Simulation summary

When gaseous Sc(CH3CH2O)Cl2 is calculated with ωB97X-D3(BJ), the molecular dipole moment is 3.75 D.
We ran LAK on r2SCAN geometries on an O atom (bonded to 2 In and 1 Ga; 2.43 Å from the defect) at an O vacancy with one H 2.4 Å away (charge -1; as H on metal; the missing O was bonded to 1 In and 2 Ga; the metals nearest to the vacant site are Ga at 1.3 Å, In at 1.9 Å, Ga at 2.2 Å, Ga at 3.6 Å and In at 3.6 Å) in In-Ga-O in the amorphous phase (In:Ga at. ratio 1:1) (remark: such values missed their lab check; a learned potential made the glass; metals trap two of the electrons, and in HSE06 such forms are almost never as stable as charge +1) and found that its ¹⁷O quadrupolar coupling constant C_Q is 5.63 MHz.
When the reaction AlH(CH3)2* → AlH(CH3)* + CH3* on Al-terminated Al3Ta(110) precovered with 8.6 CH3 per nm² (1.4 nm² cell) is calculated with RPBE//rev-vdW-DF2 (remark: the layer has a lower arrangement that the search missed; the surface itself rearranges; the layer rearranges into a higher form than its reference, and a lower one may exist; any barrier to entering the layer is left out; only an estimate, as no saddle converged; a reactant or product has no intact minimum), the saddle-point energy with respect to the gaseous reactant is 1.74 eV.
We ran ωB97X-D3(BJ) on the transition state of the gas-phase reaction Ru(C2H5)Cp(CO)2 + Si(OH)(OSiH3)3 → Ru(C2H5)(OH)(CO)2 + Si(OSiH3)3(cyclo[CHCHCHCHCH]) (singlet path, step 2 of 2; second reactant: a molecular model of a lone silanol; surface modeled: silica) (remark: another of the model's groups binds in the highest saddle, which may lie too low) and found that its unsigned imaginary frequency ν_i is 73 cm-1, its Ru–O distance for the extra bond between the two reactants is 2.32 Å, its Mayer bond order of the additional Ru–O bond between the two reactants is 0.15 and its Hirshfeld partial charge summed over the first reactant's atoms is 0.23 e.
We ran HSE06-D3//r2SCAN+rVV10 on HBr/α-Al₂O₃(11̄02) (clean surface) (coverage 0.82 per nm², intact) (remark: not checked against measurements; at best metastable, as a reacted form is lower in r2SCAN+rVV10) and found that its electronic adsorption energy ΔE_ads, exothermic negative is -0.63 eV.
We ran harmonic transition-state theory on RPBE//rev-vdW-DF2 on the reaction Ru(acac)3* → Ru(CH3C(O)CC(CH3)O)(acac)2* + H* on Al-terminated RuAl(100) precovered with 1.9 CH3CH(CH2)CH3 per nm² (1.61 nm² cell, acac: acetylacetonate) (remark: may be too fast, as any rise to the separated fragments isn't counted) and found that its log10(k_f/s⁻¹) at 200 °C is -10.8, its log10(k_f/s⁻¹) at 300 °C is -6.6 and its log10(k_f/s⁻¹) at 400 °C is -3.6.
When an ordinary O atom close to the interface between SiO₂ and the underlying Si(110) (0.6 Å into the amorphous SiO2 from interface 2, total charge +1, reaction: H in a bond of the channel → H on the interface's O) is calculated with r2SCAN + harmonic transition-state theory (remark: one path at one site in one model; may include a change elsewhere in the stack; only H's modes are counted; no tunnelling; not checked against measurements), the KIE (k_H/k_D) of the forward reaction at 125 °C is 2.3, the KIE (k_H/k_D) of the forward reaction at 400 °C is 1.8, the deuterium kinetic isotope effect (k_H/k_D) for the backward reaction at 125 °C is 4.8 and the deuterium kinetic isotope effect (k_H/k_D) for the backward reaction at 400 °C is 2.6.
When S on Si's site near the interface of pseudomorphic Si0.75Ge0.25 on Si(001) (2.1 Å into the Si0.75Ge0.25 from interface 1, at a site bonded to 4 Si) is calculated with r2SCAN (remark: one site in one model; the same calculation in HSE06 missed its lab check), the effective correlation energy U (negative for negative-U behavior), charge state +1 is 0.37 eV.
When an As atom (bonded to 1 Ga at 2.47 Å, 1 As at 2.50 Å and 1 In at 2.65 Å; 5.1 Å from the defect's centre; 0.9 Å into the In0.5Ga0.5As from the interface) at a regular As-As bond with added F (charge -1; 0.2 Å into the In0.5Ga0.5As from the interface) in a stack of Al₂O₃ on the As-terminated (001) face of In₀.₅Ga₀.₅As is calculated with r2SCAN ΔSCF on HSE06 geometries (remark: atoms' shifts narrowly missed their lab check; one small model of the interface; the alloy is an ordered stand-in; the passivant doesn't stay bonded at the defect), the As 3d CLS vs. the same atom with the defect absent is -0.12 eV.
When Au_i in amorphous Si₃N₄ (Fermi level at mid-gap) is calculated with HSE06 on r2SCAN geometries (remark: not checked against measurements; a learned potential made the glass; no lower charge was tried; the guest binds to a flaw of the glass in some cells), the energetically favoured charge state is 1 e.
When Zr_1 on Mo(100) is calculated with transition-state theory on r2SCAN+rVV10 with PBEsol's prefactor (remark: this method missed its lab check on barriers; the slab's magnetism may be an artefact), the Γ_hop per path in the easiest direction at 25 °C is 2.3 s⁻¹, the Γ_hop per path in the easiest direction at 100 °C is 620 s⁻¹, the Γ_hop per path in the easiest direction at 250 °C is 370000 s⁻¹ and the Γ_hop per path in the easiest direction at 400 °C is 1.3e+07 s⁻¹.
When a 4-atom iron cluster supported on clean CoSi₂(111) with Si-Co-Si trilayer termination (lowest flat-lying form) is calculated with r2SCAN+rVV10 (remark: its magnetic state differs between methods; the flat form isn't level), the closest Fe···Fe contact within the cluster is 2.45 Å, the shortest adsorbate–Si(surface) distance is 2.30 Å, the net atomic charge summed over the cluster, Bader method is 0.57 e, the Hirshfeld net spin population N↑ − N↓ of the cluster is 10.3 μ_B and the binding energy of the cluster to the surface, relative to the free cluster in the same frozen geometry (positive if bound) is 14.80 eV.
When the reaction Si-O + H2 → Si-H + H-O of one molecule with one Si-O bond in a-Zn₂SiO₄ (at one 1.62 Å bond picked for a low transition state, with the attacked Si bonded to 4 O, and the leaving O to 1 Si and 2 Zn at angles of 120° and 141° to the bond) is calculated with r2SCAN+rVV10 (remark: a learned potential made the glass; other bonds change too; reducing the cations instead may be far more favourable; rough, as the saddle's unstable mode wasn't resolved; the attacked bond doesn't fully break), the ZPE(TS) − ZPE(free gas) − ZPE(empty glass) is 0.21 eV.
When the reaction F(g) → F(surface) on initially bare Ru(10-10), after adsorbing 26.2 F per nm² (0.92 nm² cell) is calculated with r2SCAN+rVV10 (remark: this method missed its lab check; a rebuilt layer, which a real surface needn't reach; its electronic state is in doubt; r2SCAN+rVV10's magnetism here may be an artefact), the integral reaction energy at this coverage, averaged from zero coverage is -3.56 eV.
We ran optB86b-vdW on r2SCAN geometries on a substitutional Pt impurity at the Al site (Pt_Al) in rhodium aluminide (Pm3̄m) (rich limits set by the pure elements or spontaneous vacancies, ignoring other compounds) (remark: not checked against measurements) and found that its dissolution energy of Pt from bulk Pt (Rh-rich) is 0.08 eV and its dissolution energy of Pt from bulk Pt (Al-rich) is 1.82 eV.
We ran r2SCAN+rVV10 on the etch step (*Ge)3GeBr + HF(g) → (*Ge)2GeBrF + *GeH (HF breaking the Ge-Ge back bond) on Ge(111) with a single bromine atom chemisorbed on each first-layer germanium atom (1.25 nm² cell) (remark: other bonds change too) and found that its zero-point energy correction to the barrier relative to the adsorbed reactant is -0.10 eV and its ZPE correction to the transition-state energy relative to the separated reactants is -0.07 eV.